{"formula": "Ge3Te4", "sg": "R-3m", "xc": "r2SCAN+rVV10", "mean free path above which phonons carry half of the heat at 300 K (Boltzmann transport, r²SCAN) [nm]": 10.8, "τ_4ph⁻¹/τ_tot⁻¹ for heat-carrying modes (r2SCAN-BTE, T = 300 K) [%]": 9.5}
{"formula": "Y3InN2", "sg": "P63/mmc", "xc": "r2SCAN", "mean free path above which phonons carry half of the heat at 300 K (Boltzmann transport, r²SCAN) [nm]": 16.0, "τ_4ph⁻¹/τ_tot⁻¹ for heat-carrying modes (r2SCAN-BTE, T = 300 K) [%]": 7.2}
{"formula": "GdRhTe", "sg": "F-43m", "xc": "r2SCAN", "mean free path above which phonons carry half of the heat at 300 K (Boltzmann transport, r²SCAN) [nm]": 18.9, "τ_4ph⁻¹/τ_tot⁻¹ for heat-carrying modes (r2SCAN-BTE, T = 300 K) [%]": 14.8}
{"formula": "14H-SiC", "xc": "r2SCAN", "mean free path above which phonons carry half of the heat at 300 K (Boltzmann transport, r²SCAN) [nm]": 541.0, "directionally averaged lattice thermal conductivity κl at 300 K for a monoisotopic composition (Peierls–Boltzmann equation, r2SCAN) [W/(m·K)]": 382.46, "τ_4ph⁻¹/τ_tot⁻¹ for heat-carrying modes (r2SCAN-BTE, T = 300 K) [%]": 1.1}
{"formula": "RuSb4", "sg": "C2/m", "xc": "r2SCAN", "mean free path above which phonons carry half of the heat at 300 K (Boltzmann transport, r²SCAN) [nm]": 97.1, "τ_4ph⁻¹/τ_tot⁻¹ for heat-carrying modes (r2SCAN-BTE, T = 300 K) [%]": 4.5}
{"formula": "Mn4SrO8", "sg": "C2/m", "xc": "r2SCAN", "mean free path above which phonons carry half of the heat at 300 K (Boltzmann transport, r²SCAN) [nm]": 24.2, "τ_4ph⁻¹/τ_tot⁻¹ for heat-carrying modes (r2SCAN-BTE, T = 300 K) [%]": 7.5}
{"formula": "VTaO4", "sg": "I41md", "xc": "r2SCAN", "mean free path above which phonons carry half of the heat at 300 K (Boltzmann transport, r²SCAN) [nm]": 58.3, "τ_4ph⁻¹/τ_tot⁻¹ for heat-carrying modes (r2SCAN-BTE, T = 300 K) [%]": 6.4}
{"formula": "YCu2Te3", "sg": "C2/m", "xc": "r2SCAN", "mean free path above which phonons carry half of the heat at 300 K (Boltzmann transport, r²SCAN) [nm]": 25.9, "τ_4ph⁻¹/τ_tot⁻¹ for heat-carrying modes (r2SCAN-BTE, T = 300 K) [%]": 15.2}
{"formula": "CoCuCa2N2", "sg": "Pmmm", "xc": "r2SCAN", "mean free path above which phonons carry half of the heat at 300 K (Boltzmann transport, r²SCAN) [nm]": 22.8, "τ_4ph⁻¹/τ_tot⁻¹ for heat-carrying modes (r2SCAN-BTE, T = 300 K) [%]": 10.8}
{"formula": "trirutile Cr2TeO6", "xc": "r2SCAN", "mean free path above which phonons carry half of the heat at 300 K (Boltzmann transport, r²SCAN) [nm]": 123.6, "τ_4ph⁻¹/τ_tot⁻¹ for heat-carrying modes (r2SCAN-BTE, T = 300 K) [%]": 3.0}
{"formula": "Hg2CdTe3", "sg": "Cc", "xc": "r2SCAN+rVV10", "mean free path above which phonons carry half of the heat at 300 K (Boltzmann transport, r²SCAN) [nm]": 17.4, "τ_4ph⁻¹/τ_tot⁻¹ for heat-carrying modes (r2SCAN-BTE, T = 300 K) [%]": 43.6, "gain in phonon thermal conductivity at 300 K on removing isotope scattering (r2SCAN with a dispersion correction) [%]": 0.1}
{"formula": "ordered Hg0.75Cd0.25Te", "sg": "P-43m", "xc": "r2SCAN+rVV10", "mean free path above which phonons carry half of the heat at 300 K (Boltzmann transport, r²SCAN) [nm]": 6.1, "τ_4ph⁻¹/τ_tot⁻¹ for heat-carrying modes (r2SCAN-BTE, T = 300 K) [%]": 51.0}
{"formula": "MoLuO4", "sg": "C2/c", "xc": "r2SCAN", "mean free path above which phonons carry half of the heat at 300 K (Boltzmann transport, r²SCAN) [nm]": 34.1, "τ_4ph⁻¹/τ_tot⁻¹ for heat-carrying modes (r2SCAN-BTE, T = 300 K) [%]": 3.8}
{"formula": "CaGeO3 garnet", "xc": "r2SCAN", "mean free path above which phonons carry half of the heat at 300 K (Boltzmann transport, r²SCAN) [nm]": 48.3, "τ_4ph⁻¹/τ_tot⁻¹ for heat-carrying modes (r2SCAN-BTE, T = 300 K) [%]": 4.3}
{"formula": "AgGd2KS4", "sg": "Cmcm", "xc": "r2SCAN", "mean free path above which phonons carry half of the heat at 300 K (Boltzmann transport, r²SCAN) [nm]": 34.6, "τ_4ph⁻¹/τ_tot⁻¹ for heat-carrying modes (r2SCAN-BTE, T = 300 K) [%]": 13.6}
{"formula": "InGeTe", "sg": "R-3m", "xc": "r2SCAN+rVV10", "mean free path above which phonons carry half of the heat at 300 K (Boltzmann transport, r²SCAN) [nm]": 84.5, "τ_4ph⁻¹/τ_tot⁻¹ for heat-carrying modes (r2SCAN-BTE, T = 300 K) [%]": 17.3}
{"formula": "BaSbSe2F", "sg": "P-1", "xc": "r2SCAN+rVV10", "mean free path above which phonons carry half of the heat at 300 K (Boltzmann transport, r²SCAN) [nm]": 10.7, "directionally averaged lattice thermal conductivity κl at 300 K for a monoisotopic composition (Peierls–Boltzmann equation, r2SCAN) [W/(m·K)]": 1.12, "τ_4ph⁻¹/τ_tot⁻¹ for heat-carrying modes (r2SCAN-BTE, T = 300 K) [%]": 16.3, "r2SCAN-BTE phonon thermal conductivity at 300 K, maximised over all directions [W/(m·K)]": 1.78}
{"formula": "MgSb4Te7", "sg": "P-3m1", "xc": "r2SCAN+rVV10", "mean free path above which phonons carry half of the heat at 300 K (Boltzmann transport, r²SCAN) [nm]": 10.8, "directionally averaged lattice thermal conductivity κl at 300 K for a monoisotopic composition (Peierls–Boltzmann equation, r2SCAN) [W/(m·K)]": 1.26, "τ_4ph⁻¹/τ_tot⁻¹ for heat-carrying modes (r2SCAN-BTE, T = 300 K) [%]": 8.7, "r2SCAN-BTE phonon thermal conductivity at 300 K, maximised over all directions [W/(m·K)]": 1.66}
{"formula": "InSc4N3", "sg": "P63/mmc", "xc": "r2SCAN", "mean free path above which phonons carry half of the heat at 300 K (Boltzmann transport, r²SCAN) [nm]": 22.9, "τ_4ph⁻¹/τ_tot⁻¹ for heat-carrying modes (r2SCAN-BTE, T = 300 K) [%]": 4.9}
{"formula": "ZrTeS", "sg": "P3m1", "xc": "r2SCAN+rVV10", "mean free path above which phonons carry half of the heat at 300 K (Boltzmann transport, r²SCAN) [nm]": 42.9, "τ_4ph⁻¹/τ_tot⁻¹ for heat-carrying modes (r2SCAN-BTE, T = 300 K) [%]": 6.0}
{"formula": "ScNbO8Se2", "sg": "P21/c", "xc": "r2SCAN", "mean free path above which phonons carry half of the heat at 300 K (Boltzmann transport, r²SCAN) [nm]": 1.3, "directionally averaged lattice thermal conductivity κl at 300 K for a monoisotopic composition (Peierls–Boltzmann equation, r2SCAN) [W/(m·K)]": 0.95, "τ_4ph⁻¹/τ_tot⁻¹ for heat-carrying modes (r2SCAN-BTE, T = 300 K) [%]": 34.2, "r2SCAN-BTE phonon thermal conductivity at 300 K, maximised over all directions [W/(m·K)]": 1.16}
{"formula": "Gd6TeO12", "sg": "R-3", "xc": "r2SCAN", "mean free path above which phonons carry half of the heat at 300 K (Boltzmann transport, r²SCAN) [nm]": 67.1, "τ_4ph⁻¹/τ_tot⁻¹ for heat-carrying modes (r2SCAN-BTE, T = 300 K) [%]": 5.0}
{"formula": "NiGd6Te2", "sg": "P-62m", "xc": "r2SCAN", "mean free path above which phonons carry half of the heat at 300 K (Boltzmann transport, r²SCAN) [nm]": 15.2, "τ_4ph⁻¹/τ_tot⁻¹ for heat-carrying modes (r2SCAN-BTE, T = 300 K) [%]": 6.3, "r2SCAN gain in phonon thermal conductivity at 300 K with all elements monoisotopic [%]": 1.5}
{"formula": "ZrTiInN", "sg": "P-3m1", "xc": "r2SCAN", "mean free path above which phonons carry half of the heat at 300 K (Boltzmann transport, r²SCAN) [nm]": 38.1, "τ_4ph⁻¹/τ_tot⁻¹ for heat-carrying modes (r2SCAN-BTE, T = 300 K) [%]": 7.1}